Calculated properties

1. a-In–Ga–Zn–O with cation ratio In:Ga:Zn = 2:1:1, O atom (bonded to 2 In, 1 Ga and 1 Zn; 2.80 Å from the defect) at an O vacancy holding one H (charge -1; as H on metal; the missing O was bonded to 3 In and 1 Zn; nearest metals Zn at 1.7 Å, In at 1.9 Å, In at 2.0 Å, In at 2.4 Å and Ga at 3.7 Å): LAK on r2SCAN geometries (remark: such values missed their lab check; a learned potential made the glass; it may ionize in a larger cell; metals trap two of the electrons, and in HSE06 such forms are almost never as stable as charge +1) quadrupole coupling C_Q of ¹⁷O 1.08 MHz
2. cleavage of the Y–O bond by H₃PO₄ in water for the Y(OH)₂(H₂O)-OY(OH)₂(H₂O) cluster model of Y₂O₃, 3 additional explicit waters, etchant concentration 1 mol/L, via initial coordination of the entering group to the metal: ωB97M-V/SMD//B3LYP-D4 (remark: this method missed its lab check; the metal has fewer neighbors than in many solids, so may react far more easily than its film; the metal may hold too few waters; ωB97M-V's barriers on metals are below measured ones; forms with a further bridge, which can be much lower, were left out) gas-phase electronic part of the Gibbs energy barrier at 25 °C 90.4 kJ/mol, continuum solvation part of the Gibbs energy barrier at 25 °C -58.5 kJ/mol, zero-point part of the Gibbs energy barrier at 25 °C 10.3 kJ/mol, thermal enthalpy part of the Gibbs energy barrier at 25 °C -3.0 kJ/mol, entropic (-TΔS) part of the Gibbs energy barrier at 25 °C 7.6 kJ/mol